Computed values

formula  space group  system  method  remark  result
NiUBa2O6  Fm-3m  N replacing O, on 1 of 18 sublattice sites  DFT (r2SCAN)  -  net spin magnetisation per cell 5.003 Bohr magnetons; largest single-site spin moment (m_max) 1.609 Bohr magnetons
1T-SiTe2  -  Pb replacing Si, on 1 of 9 sublattice sites  vdW-DF-C09  doubtful: it includes the strain energy of another functional's geometry  energy of substitution 0.5 eV
AuPt5  P4/mmm  (110) face, 3.9-Å-thick slab  hybrid DFT (HSE06)  doubtful: it includes the strain energy of another functional's geometry  surface energy 1.9 J m⁻²
Ni4La2MgSb3  P-4m2  neutral La-site vacancy, 30-atom cell, chemical potentials of the pure elements  PET-OMat-S (machine-learned potential)  -  formation energy E_f 3.6 eV
PbBaO2  Pmc21  -  WC  doubtful: it includes the strain energy of another functional's geometry  mixing enthalpy with respect to Pbcm PbO and Pbcm BaO -48.88 meV per atom
Bi2Sr3  P-3m1  (11-20) face, 11.2-Å-thick slab  hybrid DFT (HSE06)  -  surface energy 0.5 J m⁻²
Hf4NbVGe4  P4/m  -  optB88-vdW  doubtful: it includes the strain energy of another functional's geometry  heat of formation -0.5 eV atom⁻¹
SnIn2Se  I-42d  (110) face, 9.0-Å-thick slab  GW (G0W0@PBEsol)  -  calculated minimum vertical band gap 1.217 eV
Hf2ZrNbN4  I-4m2  neutral N interstitial, 32-atom cell  hybrid DFT (HSE06)  -  DOS near EF (about ±0.4 eV) 0.274 states/eV per atom
Hf3Zr3GeSi2  P-62m  -  DFT (PBEsol)  -  DOS near EF (about ±0.4 eV) 0.673 states/eV per atom
CoUGe  Pnma  -  rVV10  doubtful: it includes the strain energy of another functional's geometry  heat of formation -0.3 eV atom⁻¹
Co3Fe2  R-3m  (0001) face, 4.0-Å-thick slab  WC  -  magnetization M 2.2 μB/atom
Ta2Si  I4/mcm  -  HSE12s  -  DOS near EF (about ±0.4 eV) 0.451 states/eV per atom
Bi4Ba3O12  Im-3  neutral Ba-site vacancy, 38-atom cell, chemical potentials of the pure elements  SevenNet-l3i5 (machine-learned potential)  -  formation energy E_f 8.0 eV
Au3Pt  R-3m  (11-20) face, 5.7-Å-thick slab  EAM (force field)  -  surface energy 0.7 J m⁻²
ZrNb3C3  R3m  neutral Nb vacancy (site 2 of 3), 28-atom cell  r2SCAN+SOC  -  DOS near EF (about ±0.4 eV) 0.474 states/eV per atom